Computed values

Formula  Symmetry  Case  Functional  Remark  Result
Al5N3As2  I4/mmm  -  r2SCAN  -  volumetric mass density 4.174 g cm⁻³; average nearest-neighbour interatomic distance 2.035 Å; unit cell dimension a 3.198 Å; length of lattice vector c 25.42 Å; average first-shell bond length around the Al site 2.082 Å
Li2Ba2BiSb  Imma  under biaxial strain of -2% in the (001) plane  r2SCAN  -  E(ε) − E(0) 5.465 meV atom⁻¹; average in-plane stress (σxx + σyy)/2 (tensile > 0) -1.304 GPa
Cu2GeSe3  Cc  -  r2SCAN  -  shortest Ge–neighbor distance in the first coordination shell 2.373 Å; distance from germanium to the furthest atom in its first coordination sphere 2.505 Å
RbNaIrF6  P312  -  WC  doubtful: it includes the strain energy of another functional's geometry  formation energy from the elements -2.14 eV atom⁻¹